{"formula": "LiPdPtAl", "sg": "F4̄3m", "xc": "DFT (PBEsol)", "formation energy per atom [eV per atom]": -0.88}
{"formula": "CaRhP", "sg": "Pnma", "xc": "BEEF-vdW", "formation energy per atom [eV per atom]": -0.94}
{"formula": "LiOs₂Be₇Si₂", "sg": "Cm", "xc": "DFT (r2SCAN)", "formation energy per atom [eV per atom]": -0.27}
{"formula": "CsBrF4", "sg": "I4/mcm", "xc": "hybrid DFT (HSE06)", "formation energy per atom [eV per atom]": -1.64}
{"formula": "Rb₂BiS₂F", "sg": "P3̄m1", "xc": "r2SCAN+rVV10", "formation energy per atom [eV per atom]": -1.59}
{"formula": "alpha-Na₃PS₄", "xc": "DFT (r2SCAN)", "formation energy per atom [eV per atom]": -1.06}
{"formula": "PbAs₂O₆", "sg": "P3̄1m", "xc": "DFT (r2SCAN)", "formation energy per atom [eV per atom]": -1.39}
{"formula": "CaSnP₂Se₆", "sg": "Pc", "xc": "DFT (r2SCAN)", "formation energy per atom [eV per atom]": -0.67}
{"formula": "BaNiSb", "sg": "P-6m2", "xc": "DFT (r2SCAN)", "formation energy per atom [eV per atom]": -0.71}
{"formula": "CaCuSn", "sg": "P6₃/mmc", "xc": "DFT (r2SCAN)", "formation energy per atom [eV per atom]": -0.44}
{"formula": "Li4CdAs2", "sg": "R3m", "xc": "r2SCAN+rVV10", "formation energy per atom [eV per atom]": -0.71}
{"formula": "Hf₂PbS", "sg": "P6̄m2", "xc": "DFT (r2SCAN)", "formation energy per atom [eV per atom]": -0.83}
{"formula": "MoCo₂Al₂Ge₃", "sg": "P1̄", "xc": "DFT (r2SCAN)", "formation energy per atom [eV per atom]": -0.17}
{"formula": "NbFeP", "sg": "Pnma", "xc": "DFT (r2SCAN)", "formation energy per atom [eV per atom]": -0.79}
{"formula": "Hf₂Zr₃Ir₃H", "sg": "P6₃/mcm", "xc": "DFT (r2SCAN)", "formation energy per atom [eV per atom]": -0.79}
{"formula": "SrZn₄O₅", "sg": "Amm2", "xc": "hybrid DFT (HSE06)", "formation energy per atom [eV per atom]": -1.76}
{"formula": "NiSnF₆", "sg": "R3̄", "xc": "r2SCAN+U", "formation energy per atom [eV per atom]": -2.59}
{"formula": "NaOH·H₂O", "sg": "Pna2₁", "measured": "NaOH(H2O) (Pbca): formation enthalpy = -732.7 kJ/mol, or -1.266 eV/atom (298 K)", "xc": "DFT (r2SCAN)", "formation energy per atom [eV per atom]": -1.25}
{"formula": "TaPt₅Si", "sg": "P4/mmm", "xc": "DFT (r2SCAN)", "formation energy per atom [eV per atom]": -0.74}
{"formula": "CsClF₂", "sg": "P6₃/mmc", "xc": "hybrid DFT (HSE06)", "formation energy per atom [eV per atom]": -1.71}
{"formula": "Sr2RuRh4B4", "sg": "Fmmm", "xc": "DFT (PBEsol)", "formation energy per atom [eV per atom]": -0.50}
{"formula": "KTaF₆", "sg": "P4₂/mcm", "xc": "DFT (r2SCAN)", "formation energy per atom [eV per atom]": -3.51}
{"formula": "CoPS", "sg": "Pmn21", "xc": "DFT (r2SCAN)", "formation energy per atom [eV per atom]": -0.61}
{"formula": "Ba₂PbBiO₆", "sg": "Fm3̄m", "xc": "DFT (r2SCAN)", "formation energy per atom [eV per atom]": -1.95}